DFT results

At the PET-OMAD-S (machine-learned potential) level, Al4Co [I4/mmm] shows a K0 of 100 GPa.
At the PBEsol level, Sr2PdGe [Amm2] shows a K0 of 40 GPa.
According to PBEsol, LaAgMgCd4 [P4/mmm] has a K0 of 55 GPa.
According to PET-MAD-S 1.6 (machine-learned potential), Sc3InS [Pm-3m] has a K0 of 81 GPa.
According to PBEsol, MoW2NbSi8 [Cmmm] has a K0 of 216 GPa.
According to PBEsol, Pt3Ru2 [R-3m] has a K0 of 305 GPa.
According to HSE06, NiRuHfSi2 [I-4m2] has a K0 of 206 GPa.
At the PET-MAD-S 1.6 (machine-learned potential) level, Sc2S2Se [Immm] shows a K0 of 56 GPa.
At the MACE-MPA-0 (machine-learned potential) level, AlLaLi2O4 [I-42m] shows a K0 of 112 GPa.
At the BEEF-vdW level, TiZrHfSe6 [P312] shows a K0 of 20 GPa.
According to PBEsol, Sr3STe2 [P-3m1] has a K0 of 40 GPa.
At the rVV10 level, PoTeSe4 [C2] shows a K0 of 30 GPa.
At the PBEsol level, HfZrRh2Sb2 [R3m] shows a K0 of 154 GPa.
At the PBEsol level, Ba2SrAu [Amm2] shows a K0 of 17 GPa.
At the MACE-MPA-0 (machine-learned potential) level, CuHg2AlS4 [I-42m] shows a K0 of 59 GPa.
At the r2SCAN+rVV10 level, Hf3S4Te2 [P-3m1] shows a K0 of 33 GPa.
At the LDA level, Al6CuRh [Fm-3m] shows a K0 of 129 GPa.
At the PET-OMat-S (machine-learned potential) level, In3Y2La [P4/mmm] shows a K0 of 54 GPa.
At the PET-OMAD-S (machine-learned potential) level, TaLi3Se3S [Cm] shows a K0 of 27 GPa.
At the PBEsol level, Ga2Au2ScCa [P-3m1] shows a K0 of 78 GPa.
According to HISS, YCd2SbO6 [R3] has a K0 of 174 GPa.
According to PET-MAD-S 1.6 (machine-learned potential), MgBaSe2 [Pmmn] has a K0 of 43 GPa.
According to PBEsol, GaZnNi [P42/mmc] has a K0 of 120 GPa.
At the SevenNet-l3i5 (machine-learned potential) level, AgYCaS3 [C2/m] shows a K0 of 62 GPa.